Computed values

Crystal	System	Functional	Remark	Result
an O vacancy near the interface of orthorhombic Hf0.5Zr0.5O2(100) on amorphous SiO2	1.8 Å into the orthorhombic Hf0.5Zr0.5O2 from interface 2, at a site bonded to 1 Hf + 2 Zr, Fermi level at the VBM of orthorhombic Hf0.5Zr0.5O2, against O2 molecules	r2SCAN meta-GGA	one site in one model; not converged with the cell's size; not checked against measurements	defect formation energy in charge state +2 0.37 eV
single N-for-O substitution in amorphous-phase In2O3	EF = EC, relative to ½N2 and ½O2, O site with In neighbors at 2.09, 2.14, 2.21 and 2.27 Å in the pristine host	HISS	a learned potential made the glass; not checked against measurements, and a related check on crystals missed; a single hole may be bound too weakly; one site in one model	formation energy in charge state 0 5.34 eV
atomic Rh adsorbed on Al/Rh-terminated RhAl(110)	-	optB88-vdW//rev-vdW-DF2	the same calculation in rev-vdW-DF2 missed its lab check	formation energy, Rh(s) reference 0.93 eV
ring-C6 adsorbed on Al/Co-terminated CoAl(110)	ring-C6: a ring of bare carbon atoms	rev-vdW-DF2	this method missed its lab check	formation energy ΔEf with respect to gaseous CH4 and H2 11.51 eV
CH3CNCH2 adsorbed on the Co/Si-terminated CoSi2(110) surface	-	RPBE//rev-vdW-DF2	the same calculation in rev-vdW-DF2 missed its lab check	ΔE_form with CH4, NH3 and H2 gases as the energy reference 3.94 eV
isolated surface vacancy on fcc-Ir(331)	larger 180-site slab cell, bulk-terminated surface	r2SCAN meta-GGA	not checked against measurements	formation energy referenced to the bulk 0.80 eV
substitutional nitrogen impurity (N_O) in amorphous In-Ga-Zn-O of composition In:Ga:Zn = 2:1:3	O site, originally CN = 3 with r(O–Zn) = 1.88, 1.92 Å and r(O–In) = 2.04 Å, EC − EF = 0, w.r.t. ½N2 and ½O2	DD-PBE0	a learned potential made the glass; not checked against measurements, and a related check on crystals missed; one site in one model	formation energy in charge state -1 4.01 eV
CF3C(O)O(ads) on Rh(211)	-	r2SCAN+rVV10//rev-vdW-DF2	the same calculation in rev-vdW-DF2 missed its lab check; the slab's lower magnetic state isn't used	ΔEf [H2O(g)/CH4(g)/HF(g)/H2(g) reference] 3.45 eV
Mo((CH3)3CN)(NH2) adsorbed on Mo/N-terminated β-Mo2N(001)	-	r2SCAN+rVV10//rev-vdW-DF2	the same calculation in rev-vdW-DF2 missed its lab check; the program warned about an electronic state	E_f (vs. Mo(s), CH4(g), NH3(g), H2(g)) 1.08 eV
CH2C(CH2)NH adsorbed at the Ni-terminated (100) face of δ-Ni2Si, with axes b < a < c	-	r2SCAN+rVV10//rev-vdW-DF2	the same calculation in rev-vdW-DF2 missed its lab check	ΔE_form with CH4, NH3 and H2 gases as the energy reference 2.91 eV
Cl on O's site in amorphous In-Ga-Zn oxide (In:Ga:Zn = 2:1:2)	at an O site originally bonded to Ga at 1.94 Å, Zn at 1.98 Å, Zn at 1.99 Å, In at 2.22 Å, Fermi level at the conduction band minimum, against ½Cl2 and ½O2	HISS	a learned potential made the glass; not checked against measurements; one site in one model; includes a lasting rearrangement of the glass	formation energy in charge state -1 3.83 eV
F at an interstitial site in amorphous In-Ga-Zn oxide (In:Ga:Zn = 3:1:2 at. ratio)	at a site where it rests at charge -1 as a fluoride ion, with F bonded to Ga at 2.06 Å, In at 2.07 Å, Zn at 2.35 Å, Fermi level at the conduction band minimum, against ½F2	HSE06 hybrid DFT	a learned potential made the glass; not checked against measurements; one site in one model	formation energy in charge state -1 -2.75 eV
Al(CH3)Cl(ads) on W(110)	-	RPBE//rev-vdW-DF2	the same calculation in rev-vdW-DF2 missed its lab check; a bond is so stretched that an adsorbate may be little more than its pieces; some starts fell apart, so it may be short-lived	E_f (vs. Al(s), CH4(g), HCl(g), H2(g)) -1.60 eV
fluorine incorporated in place of oxygen in an amorphous In-Ga-O network (In-to-Ga ratio of 1 to 1)	site: O, original coordination: 3 Ga (1.85, 1.88, 2.04 Å), Fermi level: CBM, reference states: ½F2 and ½O2	DD-PBE0	a learned potential made the glass; not checked against measurements; one site in one model; includes a lasting rearrangement of the glass	formation energy in charge state +1 -0.31 eV
AlH3Br adsorbed on the Al/Sc-terminated Al3Sc(111) surface	-	r2SCAN+rVV10//rev-vdW-DF2	the same calculation in rev-vdW-DF2 missed its lab check; some starts fell apart, so it may be short-lived	formation energy w.r.t. Al(s) + HBr(g) + H2(g) -1.96 eV
cyclo[C(CH3)(SiI)CHCHCHCH]* on Si-terminated PtSi(011) (lattice axes b < a < c)	-	RPBE//rev-vdW-DF2	the same calculation in rev-vdW-DF2 missed its lab check	ΔEf [CH4(g)/SiH4(g)/HI(g)/H2(g) reference] 6.41 eV
N2 as a molecular interstitial in an amorphous oxide with cation composition In:Zn = 1:3	site next to a void, relaxing at q = 0 to an N2 molecule with one N–Zn bond of 2.50 Å and no metal bond on the other N, Fermi level at the CBM, referenced to gas-phase N2	HSE06 hybrid DFT	a learned potential made the glass; not checked against measurements; without dispersion; one site in one model	formation energy in charge state 0 1.43 eV
CH3CH2CH2 adsorbed on Si-terminated C49-TiSi2(021) (axes a < c < b)	-	RPBE//rev-vdW-DF2	the same calculation in rev-vdW-DF2 missed its lab check	formation energy ΔEf with respect to gaseous CH4 and H2 1.90 eV
F at an interstitial site in amorphous In-Ga-Zn oxide (In:Ga:Zn = 10:1:1 at. ratio)	at a site where it rests at charge -1 as a fluoride ion, with F bonded to In at 2.24 Å, Zn at 2.42 Å, In at 2.50 Å, In at 2.64 Å, Fermi level at the conduction band minimum, against ½F2	r2SCAN meta-GGA	a learned potential made the glass; not checked against measurements; one site in one model	formation energy in charge state -1 -3.19 eV
HCO adsorbed on Mo(321)	-	rev-vdW-DF2	this method missed its lab check	ΔE_form with CH4, H2O and H2 gases as the energy reference 0.19 eV
Ta(CH3)2Cl adsorbed on the Si-terminated TaSi2(10-12) surface	-	optB88-vdW//rev-vdW-DF2	the same calculation in rev-vdW-DF2 missed its lab check; the surface itself rearranges	E_f (vs. Ta(s), CH4(g), HCl(g), H2(g)) -0.61 eV
F_O in low-density a-InGaZnO4 (5.24 g/cm³)	where the host O had bonds of 1.87 Å to Ga and 2.11 and 2.15 Å to In, Fermi level at the bottom of the conduction band, with respect to 1/2 F2 and 1/2 O2	HSE06 (relaxed in HSE06)	a learned potential made the glass; not checked against measurements; one site in one model	formation energy in charge state +1 -0.41 eV; formation energy in charge state -1 0.76 eV
self-trapped holes (a peroxide at charge +2) in amorphous In-Ga-Zn oxide (In:Ga:Zn = 3:2:1)	on atoms within a few Å of an O site at the top of the valence band, originally bonded to Ga at 1.96 Å, Zn at 1.97 Å, Zn at 2.04 Å, In at 2.32 Å, Fermi level at the conduction band minimum, against the perfect film	HISS	a learned potential made the glass; not checked against measurements, and a related check on crystals missed; one site in one model	formation energy in charge state +2 3.62 eV
OH adsorbed on Al-terminated RuAl(100)	-	r2SCAN+rVV10//rev-vdW-DF2	the same calculation in rev-vdW-DF2 missed its lab check	formation energy ΔEf with respect to gaseous H2O and H2 -1.34 eV